Computed values

HSE06 hybrid DFT gives Co2Cr (space group Immm) (remark: doubtful: the cell isn't fully relaxed) a formation energy per atom of 0.08 eV/atom.

DFT-LDA gives Cd2Be4SOTe4 (space group C2) (remark: doubtful: it includes the strain energy of another functional's geometry) a formation energy per atom of -0.57 eV/atom.

r2SCAN meta-GGA gives Pd5Ta (space group C2/m) a formation energy per atom of -0.40 eV/atom.

WC predicts that Cd6SeS5 (space group P-62m) (remark: doubtful: it includes the strain energy of another functional's geometry) has a formation energy per atom of -0.49 eV/atom.

AM05 gives SnHgLi2TeSe3 (space group Cm) (remark: doubtful: it includes the strain energy of another functional's geometry) a formation energy per atom of -0.62 eV/atom.

r2SCAN meta-GGA gives CuAg4Si (space group P4/mmm) a formation energy per atom of 0.31 eV/atom.

DFT-LDA gives Ga4InCuTe8 (space group P-42m) (remark: doubtful: it includes the strain energy of another functional's geometry) a formation energy per atom of -0.24 eV/atom.

r2SCAN meta-GGA predicts that Ru3ScB2 (space group P6/mmm) has a formation energy per atom of -0.49 eV/atom.

WC gives In3GaSb4 (space group Pmm2) a formation energy per atom of -0.08 eV/atom.

DFT-LDA predicts that Sn2AuNi2 (space group P3m1) has a formation energy per atom of -0.27 eV/atom.

r²SCAN+D3(BJ)-ATM gives Ca3Sr5N4Se (space group Cm) a formation energy per atom of -1.00 eV/atom.

GGA-PBEsol gives CoPt3Ni4 (space group P4/mmm) a formation energy per atom of -0.04 eV/atom.

GGA-PBEsol gives ScSbMn2O6 (space group R3) (remark: not the ground state) a formation energy per atom of -1.94 eV/atom.

WC predicts that MgSr2Sb2 (space group Cmc2_1) has a formation energy per atom of -1.02 eV/atom.

r2SCAN meta-GGA gives PtNb2V (space group P4_2/mmc) a formation energy per atom of -0.42 eV/atom.

GGA-PBEsol gives YScInN3 (space group I4mm) a formation energy per atom of -1.22 eV/atom.

r²SCAN+D3(BJ)-ATM predicts that CaBaGeS4 (space group P2_1/m) has a formation energy per atom of -1.73 eV/atom.

HSE06 hybrid DFT predicts that Sn2Ni (space group Fm-3m) has a formation energy per atom of -0.19 eV/atom.

PET-MAD-S 1.6 (machine-learned potential) gives ordered Ba0.5Ca0.5Te (space group R-3m) a formation energy per atom of -2.04 eV/atom.

vdW-DF-cx predicts that HfSH2 (space group R3m) has a formation energy per atom of -1.11 eV/atom.

HSE06 hybrid DFT gives Hf4RhZn (space group P4/mmm) a formation energy per atom of -0.46 eV/atom.

r²SCAN+SOC gives Ga4V2Sc (space group I4/mmm) a formation energy per atom of -0.48 eV/atom.

rVV10 predicts that magnesium thioaluminate (space group R-3m) has a formation energy per atom of -1.35 eV/atom.

WC gives barium yttrium oxide (space group Fd-3m) (remark: doubtful: it includes the strain energy of another functional's geometry) a formation energy per atom of -3.36 eV/atom.